{"formula": "Pd2Ni2GeSi", "sg": "P4mm", "case": "neutral Si-on-Pd antisite (next to 4 Ge, 4 Ni, 4 Pd and 1 Si), 24-atom cell", "xc": "DFT (r2SCAN)", "mean radial shift ⟨Δr⟩ of the defect's first neighbours (negative if inward) [Å]": 0.030, "greatest distance moved by any host atom [Å]": 0.405}
{"formula": "monoclinic Hf3V8Mo", "sg": "Cm", "case": "neutral Vac_Hf center (next to 3 Hf, 1 Mo and 12 V), 36-atom host supercell", "xc": "DFT (r2SCAN)", "mean radial shift ⟨Δr⟩ of the defect's first neighbours (negative if inward) [Å]": 0.087, "greatest distance moved by any host atom [Å]": 0.218}
{"formula": "rock-salt AgBr", "case": "neutral V_Br center, 32-atom host supercell", "xc": "DFT (r2SCAN)", "mean radial shift ⟨Δr⟩ of the defect's first neighbours (negative if inward) [Å]": -0.830, "greatest distance moved by any host atom [Å]": 0.830}
{"formula": "Ba2La2CoTe2O12", "sg": "R-3", "case": "neutral Te vacancy, 38-atom cell", "xc": "DFT (r2SCAN)", "mean radial shift ⟨Δr⟩ of the defect's first neighbours (negative if inward) [Å]": 0.337, "greatest distance moved by any host atom [Å]": 0.431}
{"formula": "orthorhombic SiC", "sg": "Imm2", "case": "neutral Si_C center (site 3 of 3), 30-atom host supercell", "xc": "DFT (r2SCAN)", "mean radial shift ⟨Δr⟩ of the defect's first neighbours (negative if inward) [Å]": 0.288, "greatest distance moved by any host atom [Å]": 0.518}
{"formula": "orthorhombic TaNb3VN5", "sg": "Amm2", "case": "neutral Vac_Ta center, 50-atom host supercell", "xc": "DFT (r2SCAN)", "mean radial shift ⟨Δr⟩ of the defect's first neighbours (negative if inward) [Å]": 0.127, "greatest distance moved by any host atom [Å]": 0.146}
{"formula": "K2CdSn", "sg": "Cmcm", "case": "neutral Sn vacancy, 32-atom cell", "xc": "DFT (r2SCAN)", "mean radial shift ⟨Δr⟩ of the defect's first neighbours (negative if inward) [Å]": -0.069, "greatest distance moved by any host atom [Å]": 0.200}
{"formula": "monoclinic La3Cu4Zn7", "sg": "C2/m", "case": "neutral La_Cu center (9-fold site), 28-atom host supercell", "xc": "DFT (r2SCAN)", "mean radial shift ⟨Δr⟩ of the defect's first neighbours (negative if inward) [Å]": 0.268, "greatest distance moved by any host atom [Å]": 1.039}
{"formula": "tetragonal IrPt2Al3", "sg": "I4/mmm", "case": "neutral V_Al center (next to 4 Al, 4 Ir and 4 Pt), 24-atom host supercell", "xc": "DFT (r2SCAN)", "mean radial shift ⟨Δr⟩ of the defect's first neighbours (negative if inward) [Å]": -0.016, "greatest distance moved by any host atom [Å]": 0.122}
{"formula": "Ga3Al3NAs5", "sg": "Pm", "case": "neutral Al vacancy (next to 2 N), 24-atom cell", "xc": "DFT (r2SCAN)", "remark": "doubtful: the result may have an error that comes from the set-up or the analysis", "mean radial shift ⟨Δr⟩ of the defect's first neighbours (negative if inward) [Å]": 0.329}
{"formula": "tetragonal Ca2MgNi4Sb3", "sg": "P-4m2", "case": "neutral V_Sb center (5-fold site), 30-atom host supercell", "xc": "DFT (r2SCAN)", "mean radial shift ⟨Δr⟩ of the defect's first neighbours (negative if inward) [Å]": -0.706, "greatest distance moved by any host atom [Å]": 2.089}
{"formula": "tetragonal Mg12AuIn3", "sg": "P4/mmm", "case": "neutral Au_Mg center (site 2 of 5), 32-atom host supercell", "xc": "DFT (r2SCAN)", "mean radial shift ⟨Δr⟩ of the defect's first neighbours (negative if inward) [Å]": -0.083, "greatest distance moved by any host atom [Å]": 0.138}
{"formula": "trigonal Mo4S2SeTe5", "sg": "P3m1", "case": "neutral V_Mo center (site 2 of 4), 36-atom host supercell", "xc": "r2SCAN+rVV10", "mean radial shift ⟨Δr⟩ of the defect's first neighbours (negative if inward) [Å]": 0.043, "greatest distance moved by any host atom [Å]": 0.221}
{"formula": "tetragonal Ca2ScPt7P3", "sg": "I-4m2", "case": "neutral V_Pt center (site 1 of 4), 26-atom host supercell", "xc": "DFT (r2SCAN)", "mean radial shift ⟨Δr⟩ of the defect's first neighbours (negative if inward) [Å]": -0.003, "greatest distance moved by any host atom [Å]": 0.059}
{"formula": "orthorhombic SrMg2Pd", "sg": "Cmcm", "case": "neutral V_Sr center, 32-atom host supercell", "xc": "DFT (r2SCAN)", "mean radial shift ⟨Δr⟩ of the defect's first neighbours (negative if inward) [Å]": -0.043, "greatest distance moved by any host atom [Å]": 0.164}
{"formula": "monoclinic Ta2Nb3C4", "sg": "C2/m", "case": "neutral Nb_Ta center, 27-atom host supercell", "xc": "DFT (r2SCAN)", "mean radial shift ⟨Δr⟩ of the defect's first neighbours (negative if inward) [Å]": 0.011, "greatest distance moved by any host atom [Å]": 0.013}
{"formula": "Fe3PtPd3Ni5", "sg": "Pm", "case": "neutral Pt-on-Fe antisite (next to 6 Ni, 4 Pd and 2 Pt), 24-atom cell", "xc": "DFT (r2SCAN)", "mean radial shift ⟨Δr⟩ of the defect's first neighbours (negative if inward) [Å]": 0.041, "greatest distance moved by any host atom [Å]": 0.079}
{"formula": "triclinic ordered Si0.5Ge0.3125Sn0.1875", "sg": "P1", "case": "neutral V_Si center (site 6 of 8), 32-atom host supercell", "xc": "DFT (r2SCAN)", "mean radial shift ⟨Δr⟩ of the defect's first neighbours (negative if inward) [Å]": -0.455, "greatest distance moved by any host atom [Å]": 2.047}
{"formula": "monoclinic Cd3Hg4ZnTe8", "sg": "Pm", "case": "neutral V_Te center (site 6 of 8), 32-atom host supercell", "xc": "DFT (r2SCAN)", "mean radial shift ⟨Δr⟩ of the defect's first neighbours (negative if inward) [Å]": -0.147, "greatest distance moved by any host atom [Å]": 0.940}
{"formula": "Mg2IrInO6", "sg": "R3", "case": "neutral Mg vacancy (site 2 of 2), 40-atom cell", "xc": "DFT (r2SCAN)", "remark": "not the ground state", "mean radial shift ⟨Δr⟩ of the defect's first neighbours (negative if inward) [Å]": 0.140, "greatest distance moved by any host atom [Å]": 0.164}
{"formula": "BaOsO3", "sg": "Pm-3m", "case": "neutral Ba vacancy, 35-atom cell", "xc": "DFT (r2SCAN)", "mean radial shift ⟨Δr⟩ of the defect's first neighbours (negative if inward) [Å]": 0.059, "greatest distance moved by any host atom [Å]": 0.062}
{"formula": "orthorhombic UPd5Al2", "sg": "Fmmm", "case": "neutral V_Al center, 32-atom host supercell", "xc": "DFT (PBEsol)", "mean radial shift ⟨Δr⟩ of the defect's first neighbours (negative if inward) [Å]": -0.028, "greatest distance moved by any host atom [Å]": 0.071}
{"formula": "hexagonal CrIr2", "sg": "P-62m", "case": "neutral Ir_Cr center (site 2 of 2), 27-atom host supercell", "xc": "DFT (r2SCAN)", "mean radial shift ⟨Δr⟩ of the defect's first neighbours (negative if inward) [Å]": 0.043, "greatest distance moved by any host atom [Å]": 0.064}
{"formula": "CsMgInAs2", "sg": "C2/m", "case": "neutral Cs vacancy, 30-atom cell", "xc": "DFT (r2SCAN)", "mean radial shift ⟨Δr⟩ of the defect's first neighbours (negative if inward) [Å]": -0.024, "greatest distance moved by any host atom [Å]": 0.180}
{"formula": "SrSc2FeO6", "sg": "R-3", "case": "neutral Sc vacancy, 30-atom cell", "xc": "DFT (r2SCAN)", "mean radial shift ⟨Δr⟩ of the defect's first neighbours (negative if inward) [Å]": 0.096, "greatest distance moved by any host atom [Å]": 2.193}
{"formula": "W2Ru3Ir3", "sg": "Pm", "case": "neutral W-on-Ir antisite (site 1 of 3), 32-atom cell", "xc": "DFT (r2SCAN)", "mean radial shift ⟨Δr⟩ of the defect's first neighbours (negative if inward) [Å]": 0.009, "greatest distance moved by any host atom [Å]": 0.055}
{"formula": "orthorhombic V3SiC", "sg": "Pnma", "case": "neutral Vac_C center, 40-atom host supercell", "xc": "DFT (r2SCAN)", "mean radial shift ⟨Δr⟩ of the defect's first neighbours (negative if inward) [Å]": -0.049, "greatest distance moved by any host atom [Å]": 0.381}
{"formula": "Ba2CdH6", "sg": "I4/mmm", "case": "neutral H vacancy (2-fold site), 36-atom cell", "xc": "DFT (PBEsol)", "mean radial shift ⟨Δr⟩ of the defect's first neighbours (negative if inward) [Å]": -0.061, "greatest distance moved by any host atom [Å]": 0.103}
{"formula": "orthorhombic La2Pd4GaAl3", "sg": "C222", "case": "neutral V_Pd center (site 1 of 3), 30-atom host supercell", "xc": "DFT (r2SCAN)", "mean radial shift ⟨Δr⟩ of the defect's first neighbours (negative if inward) [Å]": -0.255, "greatest distance moved by any host atom [Å]": 0.271}
{"formula": "monoclinic Ti5Nb5Mo2", "sg": "C2/m", "case": "neutral Ti_Nb center (next to 4 Nb and 10 Ti), 36-atom host supercell", "xc": "DFT (r2SCAN)", "mean radial shift ⟨Δr⟩ of the defect's first neighbours (negative if inward) [Å]": 0.004, "greatest distance moved by any host atom [Å]": 0.035}
{"formula": "ZnAl5S8", "sg": "I-4m2", "case": "neutral Zn-on-S antisite (next to 3 Al and 1 Zn), 28-atom cell", "xc": "DFT (r2SCAN)", "mean radial shift ⟨Δr⟩ of the defect's first neighbours (negative if inward) [Å]": 0.004, "greatest distance moved by any host atom [Å]": 0.244}
{"formula": "tetragonal Y2Au2In", "sg": "P4/mbm", "case": "neutral V_Au center, 30-atom host supercell", "xc": "DFT (r2SCAN)", "mean radial shift ⟨Δr⟩ of the defect's first neighbours (negative if inward) [Å]": -0.054, "greatest distance moved by any host atom [Å]": 0.121}